crystal, symmetry, case, functional, computed band gap Eg [eV]
orthorhombic CsBi3Se5, Pnma, at the r2SCAN+rVV10 geometry, r2SCAN0, 2.23